Computed values

Crystal	Case	Theory	Remark	Result
hydroxylated (001) surface of anatase TiO2 with 4.7 terminal OH groups per nm²	surface Ti atom (bonded to 5 O, and to S of the adsorbate; 1.6 Å below the adsorbate-free surface's top heavy atom) beside intact adsorbed MeSH, coverage = 0.78/nm2	r2SCAN ΔSCF on r2SCAN+rVV10 geometries	its lab check passed, but had no case like this; the real surface's full reconstruction is left out; less sure for a transition metal in a compound	Ti 2p3/2 BE shift from the substrate signal -0.20 eV; initial-state Ti 2p3/2 chemical shift referenced to the substrate signal -0.27 eV; ΔBE_final(Ti 2p3/2) vs. substrate peak 0.07 eV
bare (001) surface of C54-TiSi2	surface Ti atom (bonded to 8 Si, and to Cl of the adsorbate; level with the adsorbate-free surface's top heavy atom; one of 3 alike) beside reacted WCl5 (split into Cl4W (on Si and Ti) and Cl (on Ti)), coverage = 0.64/nm2	PBEsol ΔSCF on r2SCAN+rVV10 geometries	its lab check passed, but had no case like this; the thin slab distorts; the surface is metastable, as it has a lower form; other products may be lower	Ti 2p3/2 BE shift from the substrate signal 0.57 eV
bare TiN(100)	surface Ti atom (bonded to 5 N, and to Al of the adsorbate; 0.1 Å below the adsorbate-free surface's top heavy atom) beside the adsorbed product of the step AlMe3 → AlMe2* + Me*, coverage 0.86 per nm²	RPBE ΔSCF on r2SCAN+rVV10 geometries	its lab check passed, but had no case like this; the program warned about the relaxation's electronic state; the product may have lower forms	Ti 2p3/2 BE shift from the substrate signal -0.11 eV
bare MgO(100)	Ti atom (bonded to 4 O, and to O of the surface) of intact adsorbed Ti(OiPr)4, coverage 0.57 per nm²	r2SCAN ΔSCF on r2SCAN+rVV10 geometries	not checked against measurements; less sure, as electrons probably drifted into a level that the hole pulls down; less sure for a transition metal in a compound	core-level Ti 2p3/2 binding-energy shift (relative to Ti bonded to 4 O in gaseous Ti(OiPr)4) -0.50 eV; final-state (screening) part of the Ti 2p3/2 shift (relative to Ti bonded to 4 O in gaseous Ti(OiPr)4) -1.21 eV